We ran PBEsol ΔSCF on r2SCAN+rVV10 geometries on a C atom (bonded to 2 H and 2 C) of intact adsorbed CpH on bare Mo(110) surface (coverage 0.89 per nm²) (remark: its lab check passed, but had no case like this) and found that its core-level C 1s binding energy (from the Fermi level, calibrated to one measured line) is 284.88 eV.
We ran r²SCAN on Y on Ca's site next to a vacancy of Ca in CaF2 in Fm-3m (in its lowest form at each charge) (remark: the supercell may bias an open shell's anisotropy; not checked against measurements) and found that its lowest principal value of the elastic dipole (positive if it expands the crystal) (charge 0) is -1.0 eV, its middle principal value of the elastic dipole (positive if it expands the crystal) (charge 0) is 4.5 eV and its highest principal value of the elastic dipole (positive if it expands the crystal) (charge 0) is 4.7 eV.
We ran rev-vdW-DF2//r2SCAN+rVV10 on the reaction O-SbCl2* + H2O → O-SbCl(OH)* + HCl (co-reactant's ligand exchange; following O-H* + SbCl3 → O-SbCl2* + HCl; the grafted Sb is bonded to one O of the surface) on hydroxylated (101) surface of α-cristobalite SiO2, 4.9 OH nm⁻², all single silanols (1.63 nm² cell) (remark: r2SCAN+rVV10 missed its lab check on barriers; a barrierless path may exist; the products lie above the transition state; the saddle covers only part of the step) and found that its activation barrier (from the adsorbed state) is 0.72 eV, its transition-state energy (relative to the separated reactants) is -0.01 eV and its overall barrier (largest rise from any state to a later one, desorption included) is 1.17 eV.
We ran DD-r2SCAN on Ni(Ti) in anatase (titanium dioxide) (net spin 1 μB at charge +1 and 0 μB at charge 0) (remark: the same atoms are lower as another defect; the host itself traps this carrier about as well) and found that its transition level above valence band (+1/0) is 1.03 eV and its transition level below conduction band (+1/0) is 2.94 eV.
When an O atom (bonded to 4 In at 2.14 to 2.26 Å) in a-InZnO (In:Zn = 5:1) (defect-free, quenched sample 6) is calculated with HSE06 on r2SCAN geometries (remark: such values missed their lab check; a learned potential made the glass), the quadrupole coupling C_Q of ¹⁷O is 2.73 MHz.
We ran r²SCAN on Ge(C) in Ti2AlC in P6_3/mmc (remark: not checked against measurements) and found that its solution energy (against bulk Ge and diamond) is 4.16 eV.
When a silicon vacancy (V_Si) in the vicinity of the Si(111)-SiO2 interface (8.0 Å into the Si from interface 1, at a site bonded to 4 Si) is calculated with HSE (remark: one site in one model; shallow levels aren't counted), the stable charge with the Fermi level at the VBM of Si is 0.00 e and the stable charge with the Fermi level at the CBM of Si is -2 e.
When an O vacancy near the interface of amorphous HfO2 on amorphous In2O3 (0.6 Å into the amorphous In2O3 from interface 1, at a site bonded to 1 Hf + 2 In) is calculated with r²SCAN (remark: one site in one model; shallow levels aren't counted; a lower state of another sort isn't counted; a lower structure may be missing), the stable charge across the gap of amorphous In2O3 is 2 e.